[r2SCAN] crystalline HfWN2/a-Al2O3 stack, with 7 O/nm² at the interface (remark: a learned potential made the glass): metal work function after separation from the dielectric = 5.599 eV